DFT results

| Formula | Symmetry | Method | Result |
|---|---|---|---|
| CdI2-type TiCl₂ | P-3m1 | optB86b-vdW | mean atomic volume 19.6 Å³ per atom |
| L12 ZrRh₃ | Pm-3m | vdW-DF2 | bulk modulus B0 172 GPa |